r2SCAN run on InGaZnO4 in the amorphous phase, O atom (neighbours Ga at 1.94 Å (which has 3 O), Zn at 1.97 Å (4 O), In at 2.12 Å (5 O), Zn at 2.14 Å (4 O); 3.43 Å from the defect) at an O vacancy holding one H (charge 0; as H on metal; the missing O was bonded to 1 Ga and 2 Zn; nearest metals Ga at 1.9 Å, Zn at 1.9 Å, Zn at 2.2 Å, Zn at 3.4 Å and Ga at 3.8 Å) (remark: a learned potential made the glass; it may ionize in a larger cell; this form is never the stable one in HSE06) finished: net s spin on the atom (in its PAW sphere) = 0.013 electrons, net p spin on the atom (in its PAW sphere) = 0.052 electrons
r2SCAN run on non-crystalline Ga-Zn oxide of metal composition Ga:Zn = 5:1, Ga atom (neighbours O at 1.79, 1.82, 1.89 and 1.90 Å; nearest metal Ga at 2.89 Å; 4.61 Å from the defect) at an O vacancy with two H 2.3 and 2.4 Å away (charge +1; as H2; the missing O was bonded to 3 Ga; the metals nearest to the vacant site are Ga at 1.7 Å, Ga at 2.6 Å, Ga at 2.8 Å, Ga at 2.9 Å and Ga at 3.4 Å) (remark: a learned potential made the glass; this form is never the stable one in HSE06) finished: net s spin on the atom (in its PAW sphere) = 0.001 electrons, net p spin on the atom (in its PAW sphere) = 0.001 electrons, net d spin on the atom (in its PAW sphere) = 0.000 electrons
HSE06 on r2SCAN geometries run on amorphous multicomponent oxide with In, Ga and Zn cations in a mole ratio of 1:3:6, O atom (neighbours Zn at 2.06 Å (which has 4 O), Zn at 2.08 Å (5 O), In at 2.11 Å (5 O), In at 2.14 Å (4 O); 2.78 Å from the defect) at an O vacancy holding one H (charge 0; as H on metal; the missing O was bonded to 3 In and 1 Zn; nearest metals Zn at 2.3 Å, In at 2.3 Å, In at 2.3 Å, In at 2.6 Å and In at 3.0 Å) (remark: a learned potential made the glass; it may ionize in a larger cell; this form is never the stable one in HSE06) finished: net s spin on the atom (in its PAW sphere) = 0.008 electrons, net p spin on the atom (in its PAW sphere) = 0.048 electrons
LAK on r2SCAN geometries run on non-crystalline In-Ga oxide of metal composition In:Ga = 1:1, O atom (neighbours Ga at 1.82 Å (which has 4 O), Ga at 1.87 Å (4 O), In at 2.14 Å (5 O); 2.8 Å from the defect) at an O vacancy (charge +1; the missing O was bonded to 1 In and 2 Ga; nearest metals Ga at 1.6 Å, In at 2.1 Å, Ga at 2.8 Å, In at 3.4 Å and Ga at 3.5 Å) (remark: a learned potential made the glass) finished: net s spin on the atom (in its PAW sphere) = 0.005 electrons, net p spin on the atom (in its PAW sphere) = 0.036 electrons
r2SCAN run on amorphous multicomponent oxide with In, Ga and Zn cations in a mole ratio of 4:2:3, Zn atom (neighbours O at 1.89, 2.00, 2.02 and 2.03 Å; nearest metal Zn at 2.76 Å; 5.36 Å from the defect) at an O vacancy holding one H (charge 0; as H on metal; the missing O was bonded to 2 In and 2 Zn; nearest metals In at 1.9 Å, Zn at 2.2 Å, In at 2.3 Å, Zn at 2.3 Å and In at 3.3 Å) (remark: a learned potential made the glass; this form is never the stable one in HSE06) finished: net s spin on the atom (in its PAW sphere) = 0.002 electrons, net p spin on the atom (in its PAW sphere) = 0.001 electrons, net d spin on the atom (in its PAW sphere) = 0.002 electrons
HSE06 on r2SCAN geometries run on amorphous multicomponent oxide with In, Ga and Zn cations in a mole ratio of 2:1:2, H atom (neighbours Ga at 1.68 Å (which has 4 O), Ga at 1.89 Å (4 O); nearest O at 2.56 and 2.60 Å) at an O vacancy holding one H (charge 0; as H on metal; the missing O was bonded to 2 In and 1 Ga; nearest metals Ga at 1.6 Å, In at 1.7 Å, Ga at 3.3 Å, In at 3.4 Å and Zn at 3.5 Å) (remark: a learned potential made the glass; it may ionize in a larger cell; this form is never the stable one in HSE06) finished: net s spin on the atom (in its PAW sphere) = 0.022 electrons
HSE06 on r2SCAN geometries run on amorphous multicomponent oxide with In, Ga and Zn cations in a mole ratio of 2:3:1, In atom (neighbours O at 2.06, 2.13, 2.14, 2.19, 2.26 and 2.53 Å; nearest metal Ga at 3.07 Å; 4.97 Å from the defect) at an O vacancy with one H 4.0 Å away (charge 0; as H on metal; the missing O was bonded to 2 In and 2 Ga; the metals nearest to the vacant site are In at 1.7 Å, Zn at 1.8 Å, Ga at 2.2 Å, Ga at 3.2 Å and Ga at 3.6 Å) (remark: a learned potential made the glass; it may ionize in a larger cell; this form is never the stable one in HSE06) finished: net s spin on the atom (in its PAW sphere) = 0.003 electrons, net p spin on the atom (in its PAW sphere) = 0.001 electrons, net d spin on the atom (in its PAW sphere) = 0.000 electrons
r2SCAN run on amorphous In-Zn oxide (In:Zn = 5:1), H atom (neighbours In at 1.89 Å (which has 5 O), In at 1.92 Å (5 O); nearest O at 2.37 and 2.51 Å) at an O vacancy with one H 3.6 Å away (charge 0; as H on metal; the missing O was bonded to 4 In; the metals nearest to the vacant site are In at 2.0 Å, In at 2.2 Å, In at 2.4 Å, In at 2.5 Å and In at 3.5 Å) (remark: a learned potential made the glass; it may ionize in a larger cell; this form is never the stable one in HSE06) finished: net s spin on the atom (in its PAW sphere) = 0.005 electrons
r2SCAN run on amorphous Ga-Zn oxide (Ga:Zn = 1:1), Zn atom (neighbours O at 1.93, 1.98, 2.05 and 2.12 Å; nearest metal Zn at 2.60 Å; 4.77 Å from the defect) at an O vacancy holding one H (charge 0; as H on metal; the missing O was bonded to 1 Ga and 2 Zn; nearest metals Ga at 1.7 Å, Zn at 2.0 Å, Zn at 2.1 Å, Ga at 2.9 Å and Zn at 3.3 Å) (remark: a learned potential made the glass; it may ionize in a larger cell; this form is never the stable one in HSE06) finished: net s spin on the atom (in its PAW sphere) = 0.005 electrons, net p spin on the atom (in its PAW sphere) = 0.002 electrons, net d spin on the atom (in its PAW sphere) = 0.000 electrons
r2SCAN run on non-crystalline Ga-Zn oxide of metal composition Ga:Zn = 2:1, Zn atom (neighbours O at 1.92, 2.07, 2.08 and 2.11 Å; nearest metal Zn at 2.86 Å; 4.23 Å from the defect) at an O vacancy holding one H (charge 0; as H on metal; the missing O was bonded to 2 Ga and 1 Zn; nearest metals Zn at 1.7 Å, Ga at 2.1 Å, Ga at 2.5 Å, Ga at 3.0 Å and Ga at 3.2 Å) (remark: a learned potential made the glass; it may ionize in a larger cell; this form is never the stable one in HSE06) finished: net s spin on the atom (in its PAW sphere) = 0.001 electrons, net p spin on the atom (in its PAW sphere) = 0.000 electrons, net d spin on the atom (in its PAW sphere) = 0.000 electrons
LAK on r2SCAN geometries run on amorphous In-Ga-Zn oxide (In:Ga:Zn = 1:2:1), In atom (neighbours O at 2.07, 2.14, 2.14, 2.17, 2.23 and 2.57 Å; nearest metal Ga at 2.94 Å; 5.16 Å from the defect) at an O vacancy holding one H (charge 0; as H on metal; the missing O was bonded to 1 In, 1 Ga and 1 Zn; nearest metals Ga at 1.8 Å, Zn at 2.2 Å, In at 2.5 Å, Zn at 3.2 Å and Ga at 3.2 Å) (remark: a learned potential made the glass; this form is never the stable one in HSE06) finished: net s spin on the atom (in its PAW sphere) = 0.003 electrons, net p spin on the atom (in its PAW sphere) = 0.002 electrons, net d spin on the atom (in its PAW sphere) = 0.000 electrons
HSE06 on r2SCAN geometries run on non-crystalline In-Ga oxide of metal composition In:Ga = 1:5, Ga atom (neighbours O at 1.85, 1.85, 1.85 and 1.90 Å; nearest metal In at 2.95 Å; 2.27 Å from the defect) at an O vacancy with one H 3.9 Å away (charge 0; as H on metal; the missing O was bonded to 1 In and 2 Ga; the metals nearest to the vacant site are Ga at 1.8 Å, In at 1.8 Å, Ga at 2.3 Å, In at 3.3 Å and Ga at 3.5 Å) (remark: a learned potential made the glass; this form is never the stable one in HSE06) finished: net s spin on the atom (in its PAW sphere) = -0.001 electrons, net p spin on the atom (in its PAW sphere) = 0.000 electrons, net d spin on the atom (in its PAW sphere) = 0.003 electrons
HSE06 on r2SCAN geometries run on non-crystalline Ga-Zn oxide of metal composition Ga:Zn = 1:2, Ga atom (neighbours O at 1.83, 1.90 and 1.91 Å; nearest metal Ga at 3.12 Å; 1.72 Å from the defect) with the most spin in its sphere at an O vacancy holding one H (charge 0; as H on metal; the missing O was bonded to 3 Ga; nearest metals Ga at 1.7 Å, Ga at 1.9 Å, Ga at 2.3 Å, Zn at 3.4 Å and Zn at 3.7 Å) (remark: a learned potential made the glass; it may ionize in a larger cell; this form is never the stable one in HSE06) finished: net s spin on the atom (in its PAW sphere) = 0.166 electrons, net p spin on the atom (in its PAW sphere) = 0.104 electrons, net d spin on the atom (in its PAW sphere) = 0.005 electrons
LAK on r2SCAN geometries run on amorphous In-Ga-Zn oxide (In:Ga:Zn = 1:1:4), O atom (neighbours Zn at 1.98 Å (which has 5 O), Zn at 2.02 Å (4 O), Zn at 2.06 Å (4 O), In at 2.08 Å (3 O); 4.28 Å from the defect) at an O vacancy holding one H (charge 0; as H on metal; the missing O was bonded to 1 In and 2 Zn; nearest metals Zn at 1.6 Å, In at 2.1 Å, In at 2.5 Å, Ga at 3.0 Å and Zn at 3.0 Å) (remark: a learned potential made the glass; this form is never the stable one in HSE06) finished: net s spin on the atom (in its PAW sphere) = 0.005 electrons, net p spin on the atom (in its PAW sphere) = 0.067 electrons
r2SCAN run on amorphous In-Zn oxide (In:Zn = 2:1), In atom (neighbours O at 2.02, 2.10 and 2.30 Å; H at 1.90 Å; nearest metal In at 3.06 Å; 1.77 Å from the defect) at an O vacancy holding one H (charge 0; as H on metal; the missing O was bonded to 3 In; nearest metals In at 1.8 Å, In at 2.3 Å, In at 2.3 Å, Zn at 3.1 Å and In at 3.5 Å) (remark: a learned potential made the glass; it may ionize in a larger cell; this form is never the stable one in HSE06) finished: net s spin on the atom (in its PAW sphere) = 0.025 electrons, net p spin on the atom (in its PAW sphere) = 0.044 electrons, net d spin on the atom (in its PAW sphere) = 0.011 electrons
r2SCAN run on amorphous In-Ga-Zn oxide (In:Ga:Zn = 2:1:1), In atom (neighbours O at 2.08, 2.14, 2.23, 2.26 and 2.27 Å; nearest metal In at 3.06 Å; 2.57 Å from the defect) at an O vacancy with one H 2.3 Å away (charge 0; as H on metal; the missing O was bonded to 4 In; the metals nearest to the vacant site are In at 1.9 Å, In at 2.3 Å, In at 2.6 Å, In at 2.8 Å and In at 3.5 Å) (remark: a learned potential made the glass; this form is never the stable one in HSE06) finished: net s spin on the atom (in its PAW sphere) = 0.008 electrons, net p spin on the atom (in its PAW sphere) = 0.006 electrons, net d spin on the atom (in its PAW sphere) = 0.003 electrons
HSE06 on r2SCAN geometries run on non-crystalline In-Ga oxide of metal composition In:Ga = 1:2, In atom (neighbours O at 2.12, 2.13, 2.15, 2.15, 2.31 and 2.33 Å; nearest metal Ga at 3.11 Å; 4.89 Å from the defect) at an O vacancy (charge +1; the missing O was bonded to 1 In and 2 Ga; nearest metals Ga at 1.6 Å, In at 1.8 Å, Ga at 2.6 Å, Ga at 3.3 Å and In at 3.4 Å) (remark: a learned potential made the glass; this form is never the stable one in HSE06) finished: net s spin on the atom (in its PAW sphere) = 0.001 electrons, net p spin on the atom (in its PAW sphere) = 0.001 electrons, net d spin on the atom (in its PAW sphere) = 0.001 electrons
LAK on r2SCAN geometries run on non-crystalline In-Zn oxide of metal composition In:Zn = 1:3, Zn atom (neighbours O at 1.94, 1.96, 2.03 and 2.19 Å; nearest metal Zn at 3.08 Å; 7.52 Å from the defect) at an O vacancy holding one H (charge 0; as H on metal; the missing O was bonded to 2 In and 2 Zn; nearest metals In at 2.0 Å, Zn at 2.1 Å, Zn at 2.3 Å, In at 2.6 Å and Zn at 2.7 Å) (remark: a learned potential made the glass; it may ionize in a larger cell; this form is never the stable one in HSE06) finished: net s spin on the atom (in its PAW sphere) = 0.004 electrons, net p spin on the atom (in its PAW sphere) = 0.003 electrons, net d spin on the atom (in its PAW sphere) = 0.002 electrons
LAK on r2SCAN geometries run on amorphous In-Zn oxide (In:Zn = 1:1), O atom (neighbours Zn at 1.93 Å (which has 3 O), Zn at 1.93 Å (4 O), Zn at 1.99 Å (4 O), Zn at 2.17 Å (4 O); 3.57 Å from the defect) at an O vacancy holding one H (charge 0; as H on metal; the missing O was bonded to 1 In and 2 Zn; nearest metals Zn at 1.6 Å, In at 2.1 Å, Zn at 2.3 Å, In at 2.9 Å and Zn at 3.4 Å) (remark: a learned potential made the glass; this form is never the stable one in HSE06) finished: net s spin on the atom (in its PAW sphere) = 0.005 electrons, net p spin on the atom (in its PAW sphere) = 0.075 electrons
r2SCAN run on non-crystalline In-Zn oxide of metal composition In:Zn = 1:5, O atom (neighbours Zn at 1.97 Å (which has 3 O), Zn at 1.97 Å (4 O), In at 2.21 Å (6 O), Zn at 2.23 Å (5 O); 3.24 Å from the defect) at an O vacancy with one H 2.1 Å away (charge 0; as H on metal; the missing O was bonded to 4 Zn; the metals nearest to the vacant site are Zn at 1.9 Å, Zn at 2.0 Å, Zn at 2.1 Å, Zn at 2.4 Å and Zn at 2.7 Å) (remark: a learned potential made the glass; it may ionize in a larger cell; this form is never the stable one in HSE06) finished: net s spin on the atom (in its PAW sphere) = 0.004 electrons, net p spin on the atom (in its PAW sphere) = 0.029 electrons
HSE06 on r2SCAN geometries run on non-crystalline In-Ga oxide of metal composition In:Ga = 3:1, In atom (neighbours O at 2.09, 2.11, 2.17 and 2.21 Å; H at 1.86 Å; nearest metal Ga at 3.40 Å; 1.86 Å from the defect) at an O vacancy with one H 2.6 Å away (charge 0; as H on metal; the missing O was bonded to 2 In and 1 Ga; the metals nearest to the vacant site are Ga at 1.9 Å, In at 2.3 Å, In at 2.3 Å, Ga at 3.0 Å and In at 3.4 Å) (remark: a learned potential made the glass; this form is never the stable one in HSE06) finished: net s spin on the atom (in its PAW sphere) = -0.004 electrons, net p spin on the atom (in its PAW sphere) = 0.002 electrons, net d spin on the atom (in its PAW sphere) = 0.005 electrons
r2SCAN run on Ga2O3 in the amorphous phase, Ga atom (neighbours O at 1.86, 1.96, 1.97, 1.97 and 2.01 Å; nearest metal Ga at 3.04 Å; 4.2 Å from the defect) at an O vacancy holding one H (charge 0; as H on metal; the missing O was bonded to 4 Ga; nearest metals Ga at 1.7 Å, Ga at 2.2 Å, Ga at 2.2 Å, Ga at 2.3 Å and Ga at 3.4 Å) (remark: a learned potential made the glass; this form is never the stable one in HSE06) finished: net s spin on the atom (in its PAW sphere) = 0.005 electrons, net p spin on the atom (in its PAW sphere) = 0.003 electrons, net d spin on the atom (in its PAW sphere) = 0.001 electrons